Simulation summary

Q: What does PBEsol ΔSCF on r²SCAN geometries give for a zinc divacancy ($\mathrm{Vac_{Zn}}$–$\mathrm{Vac_{Zn}}$) in sphalerite (ZnS) (charge -2, atom: Zn with 3 S at 2.25 to 2.28 Å, 4.1 Å from the defect) (remark: such values missed their lab check, which had only other elements)?
A: The Zn 2p binding energy shift with respect to the pristine bulk is 0.15 eV.

Q: What does r²SCAN ΔSCF give for a Zn atom (neighbours O at 1.97, 2.00 and 2.04 Å; H at 1.67 Å; nearest metal Zn at 2.79 Å; 1.67 Å from the defect) at an O vacancy holding one H (charge +1; as H on metal; the missing O was bonded to 4 Zn; nearest metals Zn at 1.9 Å, Zn at 1.9 Å, Zn at 2.4 Å, Zn at 3.1 Å and Zn at 3.2 Å) in amorphous indium zinc oxide with an atomic In:Zn ratio of 1:2 (remark: not checked against measurements; a learned potential made the glass; without the cell's charged background, about 0.2 eV higher per unit of positive charge)?
A: The Zn 2p core-level shift (CLS) from the mean Zn binding energy in the pristine film is 0.63 eV.